| Crystal | Space group | Functional | Result |
|---|---|---|---|
| La$_{2}$AgO$_{4}$ | No. 139 | r2SCAN meta-GGA | EFG V$_{zz}$ (Ag) 12.4 ×10²¹ V/m²; EFG asymmetry parameter η at the Ag site 0.00; EFG V$_{zz}$ (La) 4.50 ×10²¹ V/m²; EFG asymmetry parameter η at the La site 0.00; La NQCC (absolute value) 22.4 MHz; maximum lanthanum nuclear quadrupole resonance (NQR) frequency 4.81 MHz |
| CaLaAgTe$_{2}$Se | No. 63 | r2SCAN+rVV10 | EFG V$_{zz}$ (Ag) 2.11 ×10²¹ V/m²; EFG asymmetry parameter η at the Ag site 0.70; EFG V$_{zz}$ (Ca) -1.34 ×10²¹ V/m²; EFG asymmetry parameter η at the Ca site 0.50; Ca NQCC (absolute value) 1.33 MHz; maximum calcium nuclear quadrupole resonance (NQR) frequency 0.277 MHz |
| Ti4In5Al | P4/m | r2SCAN meta-GGA | EFG V$_{zz}$ (Ti) -2.57 ×10²¹ V/m²; EFG asymmetry parameter η at the Ti site 0.89; Ti NQCC (absolute value) 15.4 MHz; maximum titanium nuclear quadrupole resonance (NQR) frequency 3.01 MHz; EFG V$_{zz}$ (Al) -2.43 ×10²¹ V/m²; EFG asymmetry parameter η at the Al site 0.00 |
| Ca$_{8}$Ag$_{2}$Bi | No. 12 | r2SCAN meta-GGA | EFG V$_{zz}$ (Ag) 3.92 ×10²¹ V/m²; EFG asymmetry parameter η at the Ag site 0.68; EFG V$_{zz}$ (Bi) 32.0 ×10²¹ V/m²; EFG asymmetry parameter η at the Bi site 0.55; Bi NQCC (absolute value) 326 MHz; maximum bismuth nuclear quadrupole resonance (NQR) frequency 53.0 MHz |